DFT results

Calculations on TaMoV2C2 (space group Pm, #6) with HSE06 yield a calculated band gap of 0.00 eV.